Calculated properties

InGaAl3P5 [No. 44], (100)-oriented surface, 5.9 Å film / optPBE-vdW / computed band gap: 0.52 eV
lithium selenoindate [No. 166], (11-20)-oriented surface, 11.7 Å film / r2SCAN meta-GGA / surface energy: 0.47 J/m²
La2Pt2Au [No. 127], neutral hydrogen in an interstitial position (H(i)), 30-atom cell, from the pure elements / r2SCAN+SOC (remark: doubtful: it includes the strain energy of another functional's geometry) / formation energy: -0.26 eV
Sr2CuFeO3S [P4/nmm], (100) surface, 9.6 Å film / HSE06 hybrid DFT (remark: doubtful: a reported test of magnetic order or of stability may not show what is said of it) / net magnetic moment: 0.62 μB per atom
SrTiF5 [C2/c], Zr substituting for Ti, 1 in 4 / r2SCANh / computed widest gap near the Fermi level: 4.582 eV / computed gap between filled and empty levels: 0.215 eV / net spin moment of the cell: 4 μB / largest spin moment on one atom: 1.114 μB
MgTaN2 [No. 141], (101)-oriented surface, 7.7 Å film / HSE06 hybrid DFT / computed band gap: 0.00 eV
Cd2SnPbAs2Sb2 [No. 5] / PET-MAD-S 1.6 (machine-learned potential) / shear modulus (Hill average): 17.76 GPa / Young's modulus (Hill average): 47.14 GPa / highest zone-centre vibration of the computed cell: 202.7 cm⁻¹ / energy of mixing from CdSnAsSb and CdPbAsSb in the I212121 structure: 1.423 meV/atom / Poisson's ratio (Hill average): 0.328 / longitudinal speed of sound in a polycrystal: 3.375 km/s
BeAg2SnSe4 [No. 82], bismuth-on-selenium substitution (BiSe), 1 in 16 / DD-RSH-CAM / computed widest gap near the Fermi level: 0.724 eV / computed gap between filled and empty levels: 0.724 eV / net spin moment of the cell: 1 μB / largest spin moment on one atom: 0.221 μB